{"compound": "copper silver bromide CuAgBr2", "space_group": "R3m, no. 160", "system": "(11-20) face, 4.1 Å thick", "method": "PET-OMAD-S (machine-learned potential)", "surface energy [J/m2]": 0.10}
{"compound": "In2Hf2O7", "space_group": "C2/m", "system": "(010) surface, 13.5 Å film", "method": "DFT-PBE", "remark": "doubtful: it includes the strain energy of another functional's geometry", "surface energy [J/m2]": 0.86}
{"compound": "SnO2", "space_group": "P3221", "system": "(0001) surface, 8.5 Å film", "method": "SCAN", "remark": "doubtful: it includes the strain energy of another functional's geometry", "surface energy [J/m2]": 0.41}
{"compound": "intermetallic LiRhAl2", "space_group": "Fm-3m, no. 225", "system": "(110) face, 10.6 Å thick", "method": "DFT-PBE", "remark": "doubtful: it includes the strain energy of another functional's geometry", "surface energy [J/m2]": 1.31}
{"compound": "chalcopyrite-type ZnSnP2", "system": "(110) face, 7.9 Å thick", "method": "PBE+D3(BJ)", "remark": "doubtful: it includes the strain energy of another functional's geometry", "surface energy [J/m2]": 0.96}
{"compound": "Zn2SSe", "space_group": "R3m, no. 160", "system": "(11-20) face, 3.9 Å thick", "method": "DFT (LDA)", "remark": "doubtful: it includes the strain energy of another functional's geometry", "surface energy [J/m2]": 0.47}
{"compound": "hafnium titanium silicide HfTiSi4", "space_group": "Amm2, no. 38", "system": "(010) face, 7.2 Å thick", "method": "DFT-PBEsol", "remark": "doubtful: it includes the strain energy of another functional's geometry", "surface energy [J/m2]": 2.18}
{"compound": "sphalerite-type ZnTe", "system": "(110) face, 6.4 Å thick", "method": "DFT (LDA)", "surface energy [J/m2]": 0.46, "lab value": "surface energy 0.56 J/m² ((110) face, fracture energy, fracture experiments)"}
{"compound": "MnP-type PtGe", "space_group": "Pnma, no. 62", "system": "(010) face, 7.4 Å thick", "method": "DFT (LDA)", "remark": "doubtful: it includes the strain energy of another functional's geometry", "surface energy [J/m2]": 1.63}
{"compound": "titanium tungsten tantalum carbide TiWTaC3", "space_group": "P3m1, no. 156", "system": "(11-20) face, 9.2 Å thick", "method": "DFT-r2SCAN", "remark": "doubtful: it includes the strain energy of another functional's geometry", "surface energy [J/m2]": 3.15}
{"compound": "strontium calcium titanium oxide SrCaTi2O6", "space_group": "I-42m, no. 121", "system": "(100) face, 8.1 Å thick", "method": "PET-OMAD-S+D3(BJ) (machine-learned potential)", "surface energy [J/m2]": 1.55}
{"compound": "aluminum oxide Al2O3", "space_group": "P3121, no. 152", "system": "(0001) face, 11.0 Å thick", "method": "DFT-PBEsol", "surface energy [J/m2]": 1.48, "lab value": "Al2O3 (phase not stated): mean surface energy 0.905 J/m² (face)"}
{"compound": "intermetallic Al2Ti", "space_group": "Fm-3m, no. 225", "system": "(111) face, 7.1 Å thick", "method": "DFT-PBEsol", "remark": "doubtful: the cells may differ in a second way, such as a distortion that only some of them made, so their differences needn't come from the stated change", "surface energy [J/m2]": 0.89}
{"compound": "indium aluminum arsenide In2AlAs3", "space_group": "I-4m2, no. 119", "system": "(100) face, 8.5 Å thick", "method": "DFT (LDA)", "remark": "doubtful: it includes the strain energy of another functional's geometry", "surface energy [J/m2]": 0.70}
{"compound": "B2 TaMo", "system": "(110) face, 18.1 Å thick", "method": "EAM (force field)", "surface energy [J/m2]": 2.16}
{"compound": "potassium sodium selenide KNaSe", "space_group": "F-43m, no. 216", "system": "(110) face, 12.9 Å thick", "method": "PBE+D3(BJ)", "remark": "doubtful: it includes the strain energy of another functional's geometry", "surface energy [J/m2]": 0.38}
{"compound": "antifluorite Li2S", "system": "(110) face, 4.0 Å thick", "method": "LDA (VWN)", "remark": "doubtful: it includes the strain energy of another functional's geometry", "surface energy [J/m2]": 0.58}
{"compound": "ScAlN2", "space_group": "C2/m", "system": "(100) surface, 6.6 Å film", "method": "MACE-MPA-0 (machine-learned potential)", "surface energy [J/m2]": 1.05}
{"compound": "intermetallic Zn2Al3", "space_group": "C2/m, no. 12", "system": "(001) face, 11.9 Å thick", "method": "DFT-PBEsol", "surface energy [J/m2]": 1.09}
{"compound": "CaFeCoAs2", "space_group": "I-4m2", "system": "(100) surface, 5.8 Å film", "method": "PW91", "remark": "doubtful: it includes the strain energy of another functional's geometry", "surface energy [J/m2]": 1.36}
{"compound": "Zn5S3Se2", "space_group": "R3m, no. 160", "system": "(11-20) face, 3.9 Å thick", "method": "DFT-PBE", "remark": "doubtful: it includes the strain energy of another functional's geometry", "surface energy [J/m2]": 0.26}
{"compound": "InBP2", "space_group": "P3m1, no. 156", "system": "(11-20) face, 3.7 Å thick", "method": "DFT-PBEsol", "remark": "doubtful: it includes the strain energy of another functional's geometry", "surface energy [J/m2]": 0.20}
{"compound": "InGaP2", "space_group": "Pmn21", "system": "(100) surface, 8.0 Å film", "method": "MACE-MPA-0 (machine-learned potential)", "surface energy [J/m2]": 0.60}
{"compound": "thorium platinum silicide ThPt2Si2", "space_group": "P4/nmm, no. 129", "system": "(100) face, 4.3 Å thick", "method": "SevenNet-l3i5 (machine-learned potential)", "surface energy [J/m2]": 1.27}
{"compound": "lanthanum nickel iodide La2Ni2I", "space_group": "P-6m2, no. 187", "system": "(11-20) face, 4.1 Å thick", "method": "DFT-PBEsol", "surface energy [J/m2]": 0.99}
{"compound": "titanium vanadium oxide TiVO4", "space_group": "Cmmm, no. 65", "system": "(010) face, 6.5 Å thick", "method": "RPBE", "remark": "doubtful: it includes the strain energy of another functional's geometry", "surface energy [J/m2]": 0.01}
{"compound": "intermetallic Al2Ru", "space_group": "Fm-3m, no. 225", "system": "(311) face, 12.2 Å thick", "method": "DFT (LDA)", "surface energy [J/m2]": 2.12}
{"compound": "lithium rhodium arsenide LiRh2As", "space_group": "Fm-3m, no. 225", "system": "(110) face, 8.3 Å thick", "method": "DFT (LDA)", "remark": "doubtful: it includes the strain energy of another functional's geometry", "surface energy [J/m2]": 1.40}
{"compound": "InGaNSb", "space_group": "P3m1", "system": "(11-20) surface, 7.8 Å film", "method": "DFT (LDA)", "remark": "doubtful: it includes the strain energy of another functional's geometry", "surface energy [J/m2]": 0.35}
{"compound": "anatase TiO2", "system": "(110) face, 5.3 Å thick", "method": "Buckingham (force field)", "surface energy [J/m2]": 2.16, "lab value": "TiO2 (anatase, I41/amd): mean surface energy 0.7 J/m²"}
{"compound": "indium gallium phosphide In2GaP3", "space_group": "I-4m2, no. 119", "system": "(100) face, 4.1 Å thick", "method": "DFT-PBE", "surface energy [J/m2]": 0.48}
{"compound": "bcc In", "system": "(111) face, 8.6 Å thick", "method": "DFT-PBEsol", "surface energy [J/m2]": 0.46, "lab value": "In (I4/mmm): mean surface energy 0.63 J/m² (generally measured just below the melting point)"}